According to WC, Au2AlSn in P-6m2, #187 (-2.25% uniaxial strain along [0001]) has a density of electronic states g(E) within roughly 0.2 eV on either side of the Fermi level of 0.290 states/eV per atom and an average Fermi velocity of 10.70 10⁵ m/s.